Within PBEsol, BeCu2SnSe4 (space group I-42m) (on the lattice of BeCu2SnS4) (remark: without LO-TO splitting) is found to have a top zone-centre optical mode of 683 cm-1.
LuTiSi (space group P4/nmm, No. 129) was studied in r2SCAN, where its mean atomic volume equals 19.4 Å³/atom.
Within HSE06, Hf2Ti2O (space group P4/mmm, No. 123) (lattice fixed to that of Hf2Zr2O) is found to have a lowest ω_opt(Γ) (< 0 if imaginary) of 30.61 cm-1.
Within MACE-MPA-0 (machine-learned potential), ZrNi3B (space group Pm-3m, No. 221) is found to have a Voigt–Reuss–Hill shear modulus of 29.78 GPa, an aggregate Young's modulus Y (VRH) of 84.23 GPa, a second-order elastic constant C11 of 304.6 GPa, a second-order elastic constant C12 of 93.58 GPa, a second-order elastic constant C44 of 7.93 GPa and a ν_VRH of 0.414.
Within HSE06+D3(BJ), TiPtS2Se2 (space group P3m1, No. 156) is found to have a calculated direct band gap of 0.482 eV.
Within PBEsol, Mo2CuB2 (space group Immm, No. 71) is found to have a longitudinal sound velocity vl (polycrystalline) of 7.656 km s⁻¹, a shear sound speed (polycrystalline) of 4.360 km s⁻¹ and a Debye temperature derived from elastic moduli of 662.7 K.
HfScAu8Zn2 (space group P-1) was studied in PBEsol, where its mean atomic volume equals 17.0 Å³/atom.
Within r2SCAN, TaFeIr2 (space group I-4m2) (remark: not the ground state; without LO-TO splitting) is found to have a top zone-centre optical mode of 235 cm-1.
BaYAgS2Te (space group Cmcm, No. 63) was studied in PBEsol, where its mean atomic volume equals 27.5 Å³/atom.
Within PBEsol, orthorhombic ZnSiN2 (space group Pna21) (-1% biaxial strain in the (001) plane) is found to have a mean atomic volume of 10.1 Å³/atom.
Within r2SCAN, Mg4S5O3 (space group R3, No. 146) is found to have a crystal density of 2.824 g/cm³, a mean nearest-neighbor separation of 1.937 Å, a cell parameter a of 7.997 Å, a length of lattice vector c of 9.732 Å, a mean nearest-neighbour (NN) separation for oxygen of 1.740 Å and a mean nearest-neighbour (NN) separation for sulfur of 1.867 Å.
Within HSE06, SrPt2 (space group Fd-3m) is found to have a calculated band gap of 0.00 eV. Experimentally, it has a band gap of 0 eV (C15, a metal, no gap).